DFT results

## YPtAgAu (space group F-43m, No. 216)
r2SCAN meta-GGA results
optical absorption per unit volume of a small spherical particle in water between 400 and 700 nm: 28 μm²/μm³
optical absorption per unit volume of a small spherical particle in water between 700 and 1350 nm: 2.5 μm²/μm³

## Sc4MgAgAl2 (space group R-3m, No. 166)
r2SCAN meta-GGA results
optical absorption per unit volume of a small spherical particle in water between 400 and 700 nm: 20 μm²/μm³
optical absorption per unit volume of a small spherical particle in water between 700 and 1350 nm: 4.8 μm²/μm³

## Ta2NbB4 (space group Immm, No. 71)
r2SCAN meta-GGA results
optical absorption per unit volume of a small spherical particle in water between 400 and 700 nm: 14 μm²/μm³
optical absorption per unit volume of a small spherical particle in water between 700 and 1350 nm: 5.2 μm²/μm³

## Sc3Ru2PdIn3 (space group P-62m)
r2SCAN meta-GGA results
optical absorption per unit volume of a small spherical particle in water between 400 and 700 nm: 15 μm²/μm³
optical absorption per unit volume of a small spherical particle in water between 700 and 1350 nm: 6.7 μm²/μm³

## Ca3PdCu8 (space group R3m)
r2SCAN meta-GGA results
optical absorption per unit volume of a small spherical particle in water between 400 and 700 nm: 26 μm²/μm³
optical absorption per unit volume of a small spherical particle in water between 700 and 1350 nm: 4.0 μm²/μm³

## Ca5Ag2Sn5 (space group C2/m, No. 12)
r2SCAN meta-GGA results
optical absorption per unit volume of a small spherical particle in water between 400 and 700 nm: 14 μm²/μm³
optical absorption per unit volume of a small spherical particle in water between 700 and 1350 nm: 8.3 μm²/μm³

## LaPtSn3 (space group Cmmm, No. 65)
r2SCAN meta-GGA results
optical absorption per unit volume of a small spherical particle in water between 400 and 700 nm: 15 μm²/μm³
optical absorption per unit volume of a small spherical particle in water between 700 and 1350 nm: 4.9 μm²/μm³

## modified-fluorite RuO2
r2SCAN meta-GGA results
optical absorption per unit volume of a small spherical particle in water between 400 and 700 nm: 25 μm²/μm³
optical absorption per unit volume of a small spherical particle in water between 700 and 1350 nm: 6.8 μm²/μm³

## Mg12InGa3 (space group P4/mmm)
r2SCAN meta-GGA results
optical absorption per unit volume of a small spherical particle in water between 400 and 700 nm: 7.7 μm²/μm³
optical absorption per unit volume of a small spherical particle in water between 700 and 1350 nm: 2.1 μm²/μm³

## Zr4ZnSb (space group P4/mcc, No. 124)
r2SCAN meta-GGA results
optical absorption per unit volume of a small spherical particle in water between 400 and 700 nm: 17 μm²/μm³
optical absorption per unit volume of a small spherical particle in water between 700 and 1350 nm: 5.5 μm²/μm³

## TiFeSi (space group Amm2)
r2SCAN meta-GGA results
optical absorption per unit volume of a small spherical particle in water between 400 and 700 nm: 13 μm²/μm³
optical absorption per unit volume of a small spherical particle in water between 700 and 1350 nm: 4.4 μm²/μm³

## Ca2Pt2Ge3 (space group Cmcm, No. 63)
r2SCAN meta-GGA results
optical absorption per unit volume of a small spherical particle in water between 400 and 700 nm: 12 μm²/μm³
optical absorption per unit volume of a small spherical particle in water between 700 and 1350 nm: 6.0 μm²/μm³

## Mg2Zr3PdPt2Al (space group Amm2)
r2SCAN meta-GGA results
optical absorption per unit volume of a small spherical particle in water between 400 and 700 nm: 17 μm²/μm³
optical absorption per unit volume of a small spherical particle in water between 700 and 1350 nm: 4.2 μm²/μm³

## Sr2CaPd4As3 (space group P-4m2, No. 115)
r2SCAN meta-GGA results
optical absorption per unit volume of a small spherical particle in water between 400 and 700 nm: 16 μm²/μm³
optical absorption per unit volume of a small spherical particle in water between 700 and 1350 nm: 8.7 μm²/μm³

## TiCuZnIn (space group Pmmm, No. 47)
r2SCAN meta-GGA results
optical absorption per unit volume of a small spherical particle in water between 400 and 700 nm: 15 μm²/μm³
optical absorption per unit volume of a small spherical particle in water between 700 and 1350 nm: 6.2 μm²/μm³

## Sc2AsTe (space group R-3m, No. 166)
r2SCAN meta-GGA results
optical absorption per unit volume of a small spherical particle in water between 400 and 700 nm: 12 μm²/μm³
optical absorption per unit volume of a small spherical particle in water between 700 and 1350 nm: 10 μm²/μm³

## Nb2IrPd2 (space group Immm)
r2SCAN meta-GGA results
optical absorption per unit volume of a small spherical particle in water between 400 and 700 nm: 10 μm²/μm³
optical absorption per unit volume of a small spherical particle in water between 700 and 1350 nm: 4.3 μm²/μm³

## Sc4Ir2Cu (space group R-3m, No. 166)
r2SCAN meta-GGA results
optical absorption per unit volume of a small spherical particle in water between 400 and 700 nm: 17 μm²/μm³
optical absorption per unit volume of a small spherical particle in water between 700 and 1350 nm: 6.7 μm²/μm³

## Ni9CuGa2 (space group P4/mmm)
r2SCAN meta-GGA results
optical absorption per unit volume of a small spherical particle in water between 400 and 700 nm: 18 μm²/μm³
optical absorption per unit volume of a small spherical particle in water between 700 and 1350 nm: 3.5 μm²/μm³

## Sc6CuAg5 (space group Immm, No. 71)
r2SCAN meta-GGA results
optical absorption per unit volume of a small spherical particle in water between 400 and 700 nm: 27 μm²/μm³
optical absorption per unit volume of a small spherical particle in water between 700 and 1350 nm: 10 μm²/μm³

## LaPd6Ge4 (space group P-6m2, No. 187)
r2SCAN meta-GGA results
optical absorption per unit volume of a small spherical particle in water between 400 and 700 nm: 17 μm²/μm³
optical absorption per unit volume of a small spherical particle in water between 700 and 1350 nm: 6.1 μm²/μm³

## La5Ru2In (space group I4/mcm, No. 140)
r2SCAN meta-GGA results
optical absorption per unit volume of a small spherical particle in water between 400 and 700 nm: 15 μm²/μm³
optical absorption per unit volume of a small spherical particle in water between 700 and 1350 nm: 4.0 μm²/μm³

## LaPt2GaAl (space group I-4m2, No. 119)
r2SCAN meta-GGA results
optical absorption per unit volume of a small spherical particle in water between 400 and 700 nm: 24 μm²/μm³
optical absorption per unit volume of a small spherical particle in water between 700 and 1350 nm: 4.8 μm²/μm³

## NdNi2Ge2 (space group I4/mmm, No. 139)
r2SCAN meta-GGA results
optical absorption per unit volume of a small spherical particle in water between 400 and 700 nm: 18 μm²/μm³
optical absorption per unit volume of a small spherical particle in water between 700 and 1350 nm: 9.8 μm²/μm³

## AuSb (space group P63/mmc, No. 194)
r2SCAN meta-GGA results
optical absorption per unit volume of a small spherical particle in water between 400 and 700 nm: 17 μm²/μm³
optical absorption per unit volume of a small spherical particle in water between 700 and 1350 nm: 3.3 μm²/μm³

## PdAu2Bi4 (space group R-3m)
r²SCAN+rVV10 results
optical absorption per unit volume of a small spherical particle in water between 400 and 700 nm: 16 μm²/μm³
optical absorption per unit volume of a small spherical particle in water between 700 and 1350 nm: 3.5 μm²/μm³

## K2CdTl3 (space group Cm, No. 8)
r2SCAN meta-GGA results
optical absorption per unit volume of a small spherical particle in water between 400 and 700 nm: 16 μm²/μm³
optical absorption per unit volume of a small spherical particle in water between 700 and 1350 nm: 7.0 μm²/μm³

## W2NiIr (space group Pmmm)
r2SCAN meta-GGA results
optical absorption per unit volume of a small spherical particle in water between 400 and 700 nm: 9.6 μm²/μm³
optical absorption per unit volume of a small spherical particle in water between 700 and 1350 nm: 3.5 μm²/μm³

## NiInTaSe3 (space group P21/m, No. 11)
r2SCAN meta-GGA results
optical absorption per unit volume of a small spherical particle in water between 400 and 700 nm: 9.6 μm²/μm³
optical absorption per unit volume of a small spherical particle in water between 700 and 1350 nm: 3.2 μm²/μm³

## Co2AlSi2 (space group P-3m1, No. 164)
r2SCAN meta-GGA results
optical absorption per unit volume of a small spherical particle in water between 400 and 700 nm: 15 μm²/μm³
optical absorption per unit volume of a small spherical particle in water between 700 and 1350 nm: 8.2 μm²/μm³

## CaY5Rh6 (space group Immm)
r2SCAN meta-GGA results
optical absorption per unit volume of a small spherical particle in water between 400 and 700 nm: 25 μm²/μm³
optical absorption per unit volume of a small spherical particle in water between 700 and 1350 nm: 6.1 μm²/μm³

## CaNiRhAs2 (space group I-4m2, No. 119)
r2SCAN meta-GGA results
optical absorption per unit volume of a small spherical particle in water between 400 and 700 nm: 22 μm²/μm³
optical absorption per unit volume of a small spherical particle in water between 700 and 1350 nm: 7.6 μm²/μm³